Computed values

We ran DFT (r2SCAN) on a Zn atom (bonded to 4 O and 1 H; to 4 O without the defect; 1.87 Å from the defect) at an O vacancy holding one H (charge +1; as H on metal; the missing O was bonded to 2 Ga and 1 Zn; nearest metals Ga at 1.8 Å, Zn at 1.9 Å, Ga at 2.8 Å, Ga at 3.2 Å and In at 3.5 Å) in amorphous In-Ga-Zn oxide (In:Ga:Zn = 10:1:1) (remark: not checked against measurements; a learned potential made the glass; without the cell's charged background, about 0.2 eV higher per unit of positive charge; with the core hole its sign may differ) and found that its initial-state contribution to the Zn 1s binding energy shift from the average over Zn atoms in the defect-free film is 0.35 eV and its initial-state Zn 1s core-level shift (CLS) from the same atom's binding energy in the pristine structure is 0.29 eV.
We ran binary-encounter-Bethe (BEB) theory on Hartree-Fock orbitals with an ωB97M-V threshold on gaseous InHFCl (name: chlorofluorohydridoindium) (remark: this method missed its lab check) and found that its maximum of the total ionization cross section σ_ion(E) for electron collisions is 7.87 Å².
We ran rev-vdW-DF2 on the band of the bend of OH bonded to Si (mixed with the motion of the slab's own bonds; one mode per cell) at the reacting site after the step O-SiMe3* + SiH2Cl2 → O-SiH2Cl* + SiMe3Cl (earlier: SiMe3(NMe2) binds at O-H and loses NMe2 as HNMe2) on α-cristobalite SiO2(101) surface with 4.9 single silanol groups per nm² (1.6 nm² per periodic cell) (remark: such values missed their lab check in r2SCAN+rVV10; the product may have lower forms; less sure, as it couples to atoms that were held) and found that its band position (harmonic approximation) is 839 cm-1.
We ran hybrid DFT (HSE06) on H_i near the HfO2/GaAs(001) interface with Ga termination (2.5 Å into the GaAs from interface 2, the lower cation-terminated (001) face of GaAs against HfO2, bonded to 1 As at charge +1, bonded to 1 Ga at charge -1) (remark: one site in one model) and found that its net spin polarization N↑ − N↓ in charge state +1 is 0.00 μB, its nearest-neighbor distance of the H atom, to As, charge state +1 is 1.514 Å and its partial charge of the hydrogen atom from intrinsic atomic orbitals, charge state +1 is 0.02 e.
We ran r2SCAN on HSE06 geometries on the complex formed by Cl incorporated on the O sublattice and F incorporated on the O sublattice in monoclinic zirconia (space group P21/c, #14) (charge -1, spin 1/2, on the O site with 3 Zr at a mean 2.09 Å and the O site with 3 Zr at a mean 2.09 Å, about C1 symmetry, nucleus: F with 3 Zr at 2.16 to 2.35 Å, part of the defect, 4.63 Å from the atom with the most spin) (remark: this charge is never the stable one; in a test radical the isotropic part was over 25% off the all-electron value) and found that its isotropic part of the fluorine-19 hyperfine coupling is 5.66 MHz and its ¹⁹F dipolar hyperfine coupling T (A∥ = A_iso + 2T) is 1.91 MHz.
We ran r2SCAN+rVV10 on the reaction N-H* + W(NtBu)2(NMe2)2 → N-W(NtBu)(NHtBu)(NMe2)2* (addition across a double bond) on β-Si3N4(0001) terminated with 6.0 NH2 and 6.0 NH groups per nm² (A_cell = 1.50 nm²) and found that its length of the newly formed H–N bond in the product is 1.01 Å and its length of the newly formed W–N bond in the product is 2.06 Å.
We ran DFT (r2SCAN) on a Zn atom (bonded to 4 O; 3.66 Å from the defect) at an O vacancy holding one H (charge +1; as H on metal; the missing O was bonded to 2 Ga and 1 Zn; nearest metals Ga at 1.6 Å, Zn at 1.9 Å, Ga at 2.1 Å, Zn at 3.4 Å and Zn at 3.7 Å) in amorphous ternary oxide containing gallium and zinc in a mole ratio of 2 to 1 (remark: not checked against measurements; a learned potential made the glass; without the cell's charged background, about 0.2 eV higher per unit of positive charge; with the core hole its sign may differ) and found that its initial-state contribution to the Zn 1s binding energy shift from the average over Zn atoms in the defect-free film is -0.21 eV and its initial-state Zn 1s core-level shift (CLS) from the same atom's binding energy in the pristine structure is -0.20 eV.
We ran r2SCAN with semicore states on a Ga atom (bonded to 4 O at 1.81 to 1.88 Å) (the 3rd highest in coupling of 3 such) in a-InGaZnO4 cooled at a rate of 3 × 10¹² K/s (non-defective cell, melt-quench realization 6) (remark: such values missed their lab check; a learned potential made the glass) and found that its ⁷¹Ga quadrupole coupling C_Q (eQV_zz/h) is -16.6 MHz.
We ran rev-vdW-DF2 on the reaction Ti(N(CH3)2)2Cl2* → Ti(N(CH3)2)2Cl* + Cl* on Si-terminated C49-TiSi2(021) (axes a < c < b) (remark: this method missed its lab check; no saddle, as the path falls straight to the products) and found that its proposed-path barrier height above the adsorbed initial state is 0.13 eV and its highest energy on the proposed pathway, relative to the vapour-phase reactant is -1.56 eV.
When antipolar orthorhombic (Pbca) HfO2 with Al on 3.12% of the cation sites and H on 1.56% of the anion sites (stress-free, one quasi-random Hf31AlO63H cell) is calculated with DFT (r2SCAN) (remark: not checked against measurements), the shortest edge length of the pseudo-cubic unit cell is 4.996 Å, the median of the three pseudocubic lattice parameters is 5.046 Å and the pseudocubic long-axis length is 5.214 Å.
We ran r2SCAN+rVV10 on a zero-bias junction of FE Hf0.5Zr0.5O2(001) (Pca2_1) with O-terminated IrO2(100) on both sides (8 cation planes thick, ordered alloy, rutile IrO2 strained to fit the film, abrupt single-domain model, polarization counted from cubic fluorite, with 1/2 O added and 1/2 H added for each outermost cation at its top interface, polarized toward the top interface, at the interface that the polarization points toward) (remark: not checked against measurements; the film reconstructed here) and found that its 2D density of Zr(film)···Ir(electrode) close contacts is 6.3 per nm², its shortest contact distance between film Zr and electrode Ir atoms is 2.95 Å and its mean separation of film Zr and electrode Ir atoms in contact across the interface is 3.42 Å.
We ran r2SCAN+rVV10//rev-vdW-DF2 on CH3CH(CH3)OH adsorbed on the (0001) surface of Ru precovered with 1.9 chd per nm² (1.59 nm² cell, chd: 1,3-cyclohexadiene) (remark: the same calculation in rev-vdW-DF2 missed its lab check on clean surfaces) and found that its adsorbate binding energy (negative = attractive) is -0.76 eV.